Computed values

trigonal Ba6RhSb2 in P31m, no. 157, neutral interstitial hydrogen atom, 27-atom supercell
functional: vdW-DF3-opt1
density of states within about 0.4 eV of the Fermi energy: 0.805 states/eV per atom

6R-TaSe2 in R3m, P substituting for Se (site 1 of 4), 1 in 16
functional: HSE06+D3(BJ)
remark: doubtful: the cells may differ in a second way, such as a distortion that only some of them made, so their differences needn't come from the stated change
density of states within about 0.4 eV of the Fermi energy: 0.380 states/eV per atom

CoAl6Si2 in P31m, neutral Al vacancy (12-fold site), 27-atom cell
functional: HSE06
density of states within about 0.4 eV of the Fermi energy: 0.262 states/eV per atom

B2 NiAl in Pm-3m, Mo substituting for Ni, 1 in 16
functional: LDA
density of states within about 0.4 eV of the Fermi energy: 0.469 states/eV per atom

trigonal As3Ca3Cu6PSb2 in P31m, no. 157
functional: SCAN
density of states within about 0.4 eV of the Fermi energy: 0.548 states/eV per atom

In2S2Se in C2/c, Hg substituting for In, 1 in 12
functional: PBEsol
density of states within about 0.4 eV of the Fermi energy: 0.501 states/eV per atom

monoclinic CaO6RuSr2 in P21/c, no. 14
functional: r2SCAN+D3(BJ)
density of states within about 0.4 eV of the Fermi energy: 0.330 states/eV per atom
degree of spin polarisation around EF: 98.61 %
largest atomic spin magnetic moment: 1.229 Bohr magnetons

Au3Zn13 in Amm2, neutral Zn vacancy (site 3 of 7), 32-atom cell
functional: HSEsol
remark: doubtful
density of states within about 0.4 eV of the Fermi energy: 0.208 states/eV per atom

Zr5GeSb3 in P63/mcm
functional: HSE06
density of states within about 0.4 eV of the Fermi energy: 0.376 states/eV per atom

L10 CoPt in P4/mmm, no. 123, antimony incorporated on the cobalt sublattice, substituted fraction x = 1/16
functional: r2SCAN+rVV10
remark: doubtful: the cells may be in different spin or electronic states, so their differences needn't come from the stated change
density of states within about 0.4 eV of the Fermi energy: 0.737 states/eV per atom
degree of spin polarisation around EF: -61.75 %

Sc4Rh2PdZn in R-3m, neutral Rh-on-Pd antisite, 32-atom cell
functional: rev-vdW-DF2
density of states within about 0.4 eV of the Fermi energy: 0.597 states/eV per atom

tetragonal ordered LaIr2Sn1.5Ge0.5 in P-4m2, no. 115, neutral antisite germanium on the tin sublattice (4-fold site), 30-atom supercell
functional: r2SCAN
density of states within about 0.4 eV of the Fermi energy: 0.527 states/eV per atom

NbAsSe5, Mo substituting for Nb in a sheet, 1 in 4
functional: TM
density of states within about 0.4 eV of the Fermi energy: 0.321 states/eV per atom

orthorhombic nickel monoboride in Cmcm, no. 63, oxygen incorporated on the boron sublattice, 25% O doping
functional: r2SCAN+rVV10
density of states within about 0.4 eV of the Fermi energy: 0.465 states/eV per atom

SrMg5 in P4/mmm, K substituting for Sr, 1 in 9
functional: LDA
remark: doubtful
density of states within about 0.4 eV of the Fermi energy: 0.488 states/eV per atom

hexagonal SiSn3Zr5 in P63/mcm, no. 193, neutral tin monovacancy, 36-atom supercell
functional: LDA
density of states within about 0.4 eV of the Fermi energy: 0.690 states/eV per atom

tetragonal Cu4Zn5 in I4/mmm, no. 139, mercury incorporated on the zinc sublattice (next to 6 Cu and 6 Zn), substituted fraction x = 1/15
functional: r2SCAN
density of states within about 0.4 eV of the Fermi energy: 0.224 states/eV per atom

La2Pt3Zn2 in P21/m, Li substituting for Zn, 1 in 8
functional: HSE06
density of states within about 0.4 eV of the Fermi energy: 0.404 states/eV per atom

monoclinic Ni8Sc3Sn in Cm, no. 8
functional: SCAN+rVV10
density of states within about 0.4 eV of the Fermi energy: 0.828 states/eV per atom

trigonal Ir5Ru9 in P3m1, no. 156, copper incorporated on the iridium sublattice (site 2 of 5), 20% Cu doping
functional: vdW-DF-C09
density of states within about 0.4 eV of the Fermi energy: 0.867 states/eV per atom

WC-type tantalum(III) nitride, chlorine incorporated on the nitrogen sublattice, substituted fraction x = 1/18
functional: rev-vdW-DF2
density of states within about 0.4 eV of the Fermi energy: 0.158 states/eV per atom

Mg2RhIn3 in Pmma
functional: TM
density of states within about 0.4 eV of the Fermi energy: 0.348 states/eV per atom

Sn4Si2Ge5N in Amm2, far pair
functional: r2SCAN+SOC
density of states within about 0.4 eV of the Fermi energy: 0.142 states/eV per atom

tetragonal GaPt12Y3 in P4/mmm, no. 123, neutral platinum monovacancy (site 3 of 5), 32-atom supercell
functional: PBEsol
density of states within about 0.4 eV of the Fermi energy: 0.614 states/eV per atom